First-principles data

* Nb<sub>2</sub>CoIrSn<sub>2</sub> in Pm, monoclinic, 119Sn Mössbauer spectrum: DFT (r2SCAN) mean isomer shift against CaSnO3 or SnO2 1.41 mm/s
* Ti4CoZn in P4/mmm: DFT (r2SCAN) interband ε2 (0.5 eV) 49, interband ε2 (0.75 eV) 38, interband ε2 (1 eV) 37, interband ε2 (1.25 eV) 32, interband ε2 (1.5 eV) 27, interband ε2 (2 eV) 29
* BaCoZn<sub>2</sub>Ga in P4/mmm, tetragonal: DFT (r2SCAN) magnetic moment 0.00 μB per atom
* Tl2PbHfCl8 in P2/m: r2SCAN+rVV10 nearest neighbours (Hf–Cl) 2.42 Å, nearest neighbours (Pb–Cl) 2.82 Å, nearest neighbours (Tl–Cl) 3.00 Å
* VNi4Zn in C2/m: DFT (r2SCAN) elastic constant (C11) 373 GPa, elastic constant (C12) 107 GPa, elastic constant (C13) 146 GPa, elastic constant (C22) 344 GPa, elastic constant (C23) 164 GPa, elastic constant (C33) 318 GPa
* LaPd<sub>2</sub>SnSb in P4/nmm, tetragonal: DFT (r2SCAN) states at the Fermi level per eV per atom of its element (La 5d) 0.46, states at the Fermi level per eV per atom of its element (La 4f) 0.10, states at the Fermi level per eV per atom of its element (Pd 4d) 0.21, states at the Fermi level per eV per atom of its element (Sn 5s) 0.068, states at the Fermi level per eV per atom of its element (Sn 5p) 0.28, states at the Fermi level per eV per atom of its element (Sb 5s) 0.026
* Mn<sub>3</sub>O<sub>4</sub>F<sub>2</sub> in P-1, triclinic: r2SCAN+U elastic constant (C44) 66.6 GPa, elastic constant (C55) 91.6 GPa, elastic constant (C66) 102 GPa, elastic constant (C14) 6.7 GPa, elastic constant (C15) -22.3 GPa, elastic constant (C16) 25.0 GPa
* TaNb<sub>5</sub>Rh<sub>2</sub> in P-4m2, tetragonal: DFT (r2SCAN) mean Bader charge (Ta) 0.53 e, mean Bader charge (Nb) 0.62 e, mean Bader charge (Rh) -1.82 e